Computed values

## SrAu2AgGe, (010) film, about 9 Å thick ({100} on the underlying tetragonal axes), with Si for the outermost Ge
GGA-PBEsol results
mean nearest-neighbour (NN) spacing: 2.646 Å
z_max − z_min of the atomic positions: 7.091 Å
first-neighbor distance from a substitutional site to the film's host atoms: 2.377 Å

## MgCoAs(110) surface in Pnma, 10.1-Å-thick slab
GGA-PBEsol results
surface energy γ: 1.51 J/m2

## TiNbGe in I4/mmm
GGA-PBEsol results
elastic stiffness coefficient c33: 319.5 GPa
elastic stiffness coefficient c44: 57.98 GPa
Poisson's ratio (Hill): 0.378

## Sr4PBiO in I4mm, Sb substituting for Bi, 1 in 5
OFR2 results
remark: doubtful: it includes the strain energy of another functional's geometry
substitution energy: -0.34 eV

## LaIr4B4(001) surface in P4_2/n, 7.9-Å-thick slab
r2SCAN+SOC results
DOS within ~0.2 eV of E_F: 0.365 states/eV per atom

## ScRu2P2 in I4/mmm
GGA-PBEsol results
formation enthalpy: -1.03 eV/atom

## Ti2NbCN2(100) surface in I4mm, 4.6-Å-thick slab
BLYP results
work function φ: 2.97 eV

## In6P5As in C2, neutral vacant In site (site 2 of 3), 36-atom supercell, referenced to the pure elements
HSE results
remark: doubtful: it includes the strain energy of another functional's geometry
energy of formation: 5.29 eV

## BaMgAg(100) surface in I4/mmm, 7.1-Å-thick slab
GGA-PBEsol results
surface energy γ: 0.57 J/m2

## TaTe2H in R3m, Br replacing Te (site 2 of 2), 1-in-32 replacement
rVV10 results
remark: doubtful
substitution energy: 0.25 eV

## ScPt5As in P4/mmm
r²SCAN results
calculated band-gap energy: 0.00 eV

## PdGeS3 in Cmc2_1, two-dimensional crystal, 3L
HSE12 results
remark: doubtful: the cell may not be fully relaxed
calculated minimum vertical band gap: 2.529 eV

## SrZn2Sn2 in P2_1/m
r²SCAN results
formation enthalpy: -0.40 eV/atom

## antifluorite dimagnesium germanide
DD-RSH-CAM results
calculated largest eigenvalue gap in the neighborhood of the Fermi level: 0.451 eV
calculated HOMO-LUMO energy gap ΔE_HL: 0.451 eV
measured: band gap = 0.57 eV (CaF2 type, indirect, optical)

## PbSn4STe4 in I4/mmm
PET-OMAD-S (machine-learned potential) results
G_Hill: 22.25 GPa
Young's modulus E in the Hill approximation: 57.08 GPa
elastic stiffness coefficient c11: 73.17 GPa
elastic stiffness coefficient c12: 52.01 GPa
elastic stiffness coefficient c13: 4.60 GPa
elastic stiffness coefficient c33: 125.1 GPa

## PtPd2Ag3 in P-3m1, Cu replacing Pd (next to 6 Ag and 6 Pd), doped with 8.33% copper
GGA-PBEsol results
remark: doubtful
DOS within ~0.4 eV of E_F: 0.631 states/eV per atom